Calculated properties

monoclinic Ag5Cu2 intermetallic (C2/m), neutral missing Cu atom, calculated in a cell of 35 atoms / r2SCAN / mean outward displacement of first-shell atoms from the defect site -0.042 angstrom / greatest distance moved by any host atom 0.129 angstrom
tetragonal YPt2Cu intermetallic (P4/mmm), neutral Y-on-Cu antisite defect, calculated in a cell of 32 atoms / r2SCAN / mean outward displacement of first-shell atoms from the defect site 0.097 angstrom / greatest distance moved by any host atom 0.185 angstrom
orthorhombic Zn3Ga2Si3N8 (Cmm2), neutral missing N atom (next to 1 Ga and 3 Si), calculated in a cell of 32 atoms / r2SCAN / mean outward displacement of first-shell atoms from the defect site -0.035 angstrom / greatest distance moved by any host atom 0.452 angstrom
orthorhombic IrIn5 intermetallic (Pmma), neutral missing In atom (site 1 of 4), calculated in a cell of 24 atoms / r2SCAN (remark: doubtful: the result may have an error that comes from the set-up or the analysis) / mean outward displacement of first-shell atoms from the defect site 0.134 angstrom
monoclinic KNa2PO3S (Cm), neutral missing O atom (site 2 of 2), calculated in a cell of 32 atoms / HSE06 / mean outward displacement of first-shell atoms from the defect site -0.161 angstrom / greatest distance moved by any host atom 0.282 angstrom
RbLi2InCl6 (R-3), neutral Cl vacancy, 30-atom cell / HSE06 / mean outward displacement of first-shell atoms from the defect site 0.175 angstrom / greatest distance moved by any host atom 0.373 angstrom
tetragonal barium platinum copper germanide (Ba2Pt3CuGe4) (P-4m2), neutral Pt-on-Ge antisite defect (site 2 of 3), calculated in a cell of 30 atoms / r2SCAN / mean outward displacement of first-shell atoms from the defect site 0.109 angstrom / greatest distance moved by any host atom 0.120 angstrom
tetragonal Nb2Co2GaBi intermetallic (I-42d), neutral missing Ga atom, calculated in a cell of 24 atoms / r2SCAN / mean outward displacement of first-shell atoms from the defect site 0.014 angstrom / greatest distance moved by any host atom 0.134 angstrom
Mg2Cd3HgTe6 (P3m1), neutral Cd vacancy (site 1 of 3), 36-atom cell / r2SCAN / mean outward displacement of first-shell atoms from the defect site -0.235 angstrom / greatest distance moved by any host atom 0.330 angstrom
CoAl5 (I4/mcm), neutral Al vacancy (9-fold site), 24-atom cell / r2SCAN / mean outward displacement of first-shell atoms from the defect site -0.125 angstrom / greatest distance moved by any host atom 1.207 angstrom
monoclinic sodium manganese oxide (NaMnO4) (P21/c), neutral missing O atom (site 4 of 4), calculated in a cell of 24 atoms / r2SCAN / mean outward displacement of first-shell atoms from the defect site 1.102 angstrom / greatest distance moved by any host atom 1.138 angstrom
trigonal Ta3Nb2CN4 (P3m1), neutral missing C atom, calculated in a cell of 40 atoms / r2SCAN / mean outward displacement of first-shell atoms from the defect site 0.035 angstrom / greatest distance moved by any host atom 0.038 angstrom
tetragonal Hf4RhCu intermetallic (P4/mmm), neutral missing Hf atom (next to 4 Cu and 9 Hf), calculated in a cell of 24 atoms / r2SCAN / mean outward displacement of first-shell atoms from the defect site -0.124 angstrom / greatest distance moved by any host atom 0.370 angstrom
Mo3VS6Se2 (Pm), neutral Se-on-S antisite (site 2 of 6), 24-atom cell / r2SCAN+D3(BJ) / mean outward displacement of first-shell atoms from the defect site 0.024 angstrom / greatest distance moved by any host atom 0.038 angstrom
ZrTiSi2Se2 (P4mm), neutral Se-on-Si antisite, 24-atom cell / r2SCAN / mean outward displacement of first-shell atoms from the defect site 0.045 angstrom / greatest distance moved by any host atom 0.097 angstrom
monoclinic Rb2CN2 (C2/m), neutral missing Rb atom, calculated in a cell of 35 atoms / r2SCAN / mean outward displacement of first-shell atoms from the defect site -0.047 angstrom / greatest distance moved by any host atom 1.654 angstrom
Mg2PtGaO6 (R3), neutral O vacancy (site 1 of 2), 40-atom cell / r2SCAN / mean outward displacement of first-shell atoms from the defect site 0.152 angstrom / greatest distance moved by any host atom 0.272 angstrom
Ca2Ga7Ge (P-4m2), neutral Ca vacancy, 30-atom cell / PBEsol / mean outward displacement of first-shell atoms from the defect site -0.024 angstrom / greatest distance moved by any host atom 0.048 angstrom
trigonal strontium hafnium iron oxide (Sr3HfFe2O9) (P-3m1), neutral missing Fe atom, calculated in a cell of 45 atoms / r2SCAN / mean outward displacement of first-shell atoms from the defect site 0.203 angstrom / greatest distance moved by any host atom 0.266 angstrom
rhombohedral Ge2BiGaTe5 (R3m), neutral missing Bi atom, calculated in a cell of 36 atoms / r2SCAN+rVV10 / mean outward displacement of first-shell atoms from the defect site -0.069 angstrom / greatest distance moved by any host atom 0.230 angstrom
Cu2HfSe3 (P21/m), neutral Cu vacancy (9-fold site), 24-atom cell / r2SCAN+D3(BJ) / mean outward displacement of first-shell atoms from the defect site -0.042 angstrom / greatest distance moved by any host atom 0.141 angstrom
cubic MnCo7 intermetallic (Fm-3m), neutral Co-on-Mn antisite defect, calculated in a cell of 32 atoms / PBEsol / mean outward displacement of first-shell atoms from the defect site -0.016 angstrom / greatest distance moved by any host atom 0.016 angstrom
Mg3Ni4P4 (C2/m), neutral Mg vacancy (6-fold site), 33-atom cell / r2SCAN / mean outward displacement of first-shell atoms from the defect site -0.040 angstrom / greatest distance moved by any host atom 0.061 angstrom
tetragonal Ag3Sn intermetallic (I4/mmm), neutral missing Sn atom, calculated in a cell of 32 atoms / r2SCAN / mean outward displacement of first-shell atoms from the defect site -0.059 angstrom / greatest distance moved by any host atom 0.124 angstrom